{"compound": "Sr5NiPd3Cu", "space_group": "Cmc21", "system": "(010) surface, no spin", "method": "r2SCAN", "E_vac − E_F [eV]": 2.30}
{"compound": "Mo3P7", "space_group": "Im-3m", "system": "(211) surface", "method": "r2SCAN", "E_vac − E_F [eV]": 4.95}
{"compound": "B2 PdBe", "system": "(110) surface", "method": "PBE", "E_vac − E_F [eV]": 4.98}
{"compound": "AcPt2Pb", "space_group": "Pmma", "system": "(001) surface", "method": "r²SCAN+rVV10", "E_vac − E_F [eV]": 3.46}
{"compound": "YAlGe", "space_group": "Cmcm", "system": "(130) surface", "method": "r2SCAN", "E_vac − E_F [eV]": 3.96}
{"compound": "HfBe", "space_group": "Cmcm", "system": "(130) surface", "method": "r2SCAN", "E_vac − E_F [eV]": 4.19}
{"compound": "WB4 (tungsten tetraboride)", "space_group": "P63/mmc", "system": "(10-11) surface", "method": "r2SCAN", "E_vac − E_F [eV]": 5.11}
{"compound": "LaLuSb2", "space_group": "R-3m", "system": "(10-14) surface", "method": "r²SCAN+rVV10", "E_vac − E_F [eV]": 4.02}
{"compound": "Ba2InN", "space_group": "Cmcm", "system": "(001) surface", "method": "r²SCAN+rVV10", "E_vac − E_F [eV]": 2.42}
{"compound": "NaPd3H2", "space_group": "P-3m1", "system": "(11-20) surface", "method": "r²SCAN+rVV10", "E_vac − E_F [eV]": 4.18}
{"compound": "ordered Rb0.5Li1.5Pt3", "space_group": "P-62m", "system": "(0001) surface", "method": "PBE", "E_vac − E_F [eV]": 1.38}
{"compound": "PrNiSb", "space_group": "P63/mmc", "system": "(10-12) surface, no spin", "method": "r2SCAN", "E_vac − E_F [eV]": 3.23}